First-principles data

Compound  Symmetry  System  Method  Remark  Log10 of the vacancies per host atom needed to trap half of the P (100 °C)  Log10 of the vacancies per host atom needed to trap half of the P (400 °C)  Log10 of the vacancies per host atom needed to trap half of the P (800 °C)
NTi  Fm-3m  phosphorus trapped by the nitrogen vacancy  r2SCAN  not checked against measurements; the small cell strains the interstitial, raising its energy  -93.4  -51.4  -31.9